Simulation summary

K2BaBiH (space group P4/mmm, No. 123) / r2SCAN meta-GGA / mass per unit volume: 4.35 g/cm³ / formation energy with respect to competing phases: 7 meV atom⁻¹ / crystal binding energy relative to isolated atoms: 2.34 eV/atom
CaCuAl (space group P-6m2) / r2SCAN meta-GGA / mass per unit volume: 3.39 g/cm³ / crystal binding energy relative to isolated atoms: 3.38 eV/atom / DOS at E_F: 0.567 per eV per atom
Rb2GeTe2S (space group C2/m, No. 12) / r2SCAN+rVV10 / mass per unit volume: 3.94 g/cm³ / formation energy with respect to competing phases: 19 meV atom⁻¹ / crystal binding energy relative to isolated atoms: 3.17 eV/atom
ZrNb3 (space group P4/nmm, No. 129) / DFT (PBEsol) / mass per unit volume: 8.24 g/cm³ / DOS at E_F: 1.62 per eV per atom